| Formula | Symmetry | Case | Functional | Remark | Result | measured |
|---|---|---|---|---|---|---|
| tetragonal Al2GeSe | P-4m2 | temperature: 300, grain: 20 | r²SCAN+rVV10 | - | r2SCAN-BTE phonon thermal conductivity at 300 K, maximised over all directions 25.11 W/(m·K); direction-averaged phonon thermal conductivity of the isotopically pure crystal at 300 K from the Boltzmann transport equation with r2SCAN 25.96 W/(m·K); four-phonon (4ph) share of scattering among the phonons responsible for heat transport at 300 K from the Peierls–Boltzmann equation in r2SCAN 9.0 %; κ-weighted median phonon MFP (r2SCAN, BTE, 300 K) 117.7 nm; aa component of the lattice thermal conductivity tensor at 300 K (BTE with r2SCAN force constants) 25.11 W/(m·K); lattice thermal cond. κ_latt ∥ b (T = 300 K, r2SCAN, Boltzmann eq.) 25.11 W/(m·K) | - |
| orthorhombic nickel molybdate | Cmcm | - | r²SCAN+U | - | crystal density 4.77 g cm⁻³; energy relative to competing phases 11 meV per atom | - |
| tetragonal SrNiC2 | P4_1 | temperature: 600, bands: hse06, carriers: electrons, doping: 19 | strained cells' levels (r²SCAN, without spin-orbit coupling) | - | deformation potential constant E1 for electrons 1.0 eV | - |
| Mg2InN | P63/mmc | - | a learned potential, on a structure that the potential relaxed and DFT didn't | - | equilibrium volume V0 from ML force field relaxation only (no DFT relaxation) 17.75 Å³ per atom; MLFF formation energy E_form of the MLFF-optimised structure without DFT re-optimisation -0.476 eV per atom; MLP-predicted formation energy with respect to competing phases for a structure relaxed by the MLP only, without DFT 118 meV per atom | - |
| tetragonal Mg5ZnSn6Sb12 | I-4 | (101)-oriented surface | DFT (r2SCAN) | may be polar | γ_surf 0.6 J/m2 | - |
| orthorhombic Ta3W2B | Cmcm | (131)-oriented surface | DFT (r2SCAN) | - | γ_surf 3.2 J/m2 | - |
| β-tungsten carbide | - | - | DFT (PBEsol) | - | shear modulus μ 178 GPa; Young's modulus E 465 GPa | WC (P-6m2): shear modulus = 280 GPa; WC (hexagonal, P-6m2): Young's modulus = 720 GPa |
| orthorhombic TiTe5 | Cmcm | - | r²SCAN+D4 | - | total magnetic moment per atom 0.0 μB per atom | - |
| scheelite-type strontium chromate | - | (101)-oriented surface, non-spin-polarized | DFT (r2SCAN) | - | γ_surf 0.6 J/m2 | - |
| monoclinic CuAlF5 | C2/c | temperature: 300 | hybrid DFT (HSE06) | - | proportion of heat-carrying phonon scattering due to 4-phonon interactions at 300 K (Peierls-Boltzmann equation, HSE06 hybrid functional) 21.8 %; Λ at κ_cum/κL = 0.5 (HSE06 phonon BTE, 300 K) 2.7 nm | - |
| trigonal CdIn3AsSe4 | P3m1 | - | r²SCAN+rVV10 | - | crystal density 5.60 g cm⁻³; energy relative to competing phases 44 meV per atom; atomisation energy per atom 3.16 eV per atom; electronic DOS g(EF) 0.02 per eV per atom | - |
| hexagonal HoRh3B2 | P6/mmm | - | DFT (r2SCAN) | - | formation enthalpy -0.8 eV per atom | - |
| monoclinic MnFeNi2B4 | Pm | (100)-oriented surface | DFT (r2SCAN) | - | γ_surf 2.3 J/m2 | - |
| monoclinic Zr5Al2SiN | C2/m | spin-orbit: if heavy | phonons alone in r²SCAN, at 300 K | - | phonon contribution to the electrical resistivity at 300 K at the r2SCAN level, with any spin-orbit coupling (SOC) correction included 148.96 μΩ-cm; electronic mean free path ℓ at T = 300 K from r²SCAN, with any spin–orbit coupling correction included 2.0 nm | - |
| Pb6SiO8 | P63mc | - | DFT (r2SCAN) | - | crystal density 7.73 g cm⁻³; energy relative to competing phases 15 meV per atom; atomisation energy per atom 4.56 eV per atom | - |
| orthorhombic aluminum nitride | Pbam | - | DFT (r2SCAN) | - | theoretical bandgap energy 4.7 eV | AlN (hexagonal, P63mc): band gap = 6.3 eV |
| cubic PaOsSb | F-43m | - | DFT (r2SCAN) | - | total magnetic moment per atom 0.0 μB per atom | - |
| orthorhombic OsOBr2 | Immm | - | r²SCAN+rVV10 | - | crystal density 7.32 g cm⁻³; energy relative to competing phases -51 meV per atom; atomisation energy per atom 4.20 eV per atom | - |
| orthorhombic Li2SiAs2 | Fdd2 | (121)-oriented surface | DFT (r2SCAN) | - | γ_surf 0.7 J/m2 | - |
| monoclinic Ba2Pb3O8 | C2/m | temperature: 900, bands: hse06, carriers: electrons, doping: 19 | r²SCAN's bands fitted to HSE06's (with spin-orbit coupling) | - | HSE06+SOC band gap of the bands used 2.48 eV | - |
| CaBi3O7 | Pnma | - | DFT (r2SCAN) | - | V/N 15 Å³ per atom | - |
| monoclinic Pm2Si2O7 | P2_1/c | (10-1)-oriented surface | DFT (r2SCAN) | - | γ_surf 0.9 J/m2 | - |
| LaCrTeO6 | P-31c | - | Boltzmann equation in r²SCAN+U | - | wave-like tunneling fraction of the lattice thermal conductivity at 300 K from the Boltzmann transport equation with r2SCAN+U 3.76 %; average phonon linewidth-to-frequency ratio at 300 K from the Boltzmann transport equation with r2SCAN+U 0.94 % | - |
| TmOBr | R-3m | - | hybrid DFT (HSE06) | 4f levels left out | theoretical minimum direct band gap 5.22 eV | - |